Computed values

According to DFT (PBEsol), the band of the O-H stretch of hydrogen-bonded OH bonded to Si (the lower in wavenumber of 2 such; one mode per cell) at the reacting site after the step O-SiMe3* + SiH(NMe2)3 → O-SiH(NMe2)2* + SiMe3(NMe2) (earlier: SiMe3(NMe2) binds at O-H and loses NMe2 as HNMe2) on α-cristobalite SiO2(101) surface with 4.9 single silanol groups per nm² (1.6 nm² cell) (remark: not checked against measurements; the product may have lower forms; rough, from few k-points) has an infrared band strength per cell, summed over the two in-plane axes of 1900 km/mol.